Ag7Cu3 in P4/mmm, No. 123; EAM (force field); GH 30.75 GPa; Hill-averaged Young's modulus 84.56 GPa; second-order elastic constant C11 151.3 GPa; second-order elastic constant C12 77.94 GPa; second-order elastic constant C13 107.3 GPa; second-order elastic constant C33 127.4 GPa
WRu2Al in P4/mmm, No. 123; PET-OMat-S (machine-learned potential); GH 116.4 GPa; Hill-averaged Young's modulus 302.3 GPa; second-order elastic constant C11 356.1 GPa; second-order elastic constant C12 215.3 GPa; second-order elastic constant C13 188.2 GPa; second-order elastic constant C33 358.1 GPa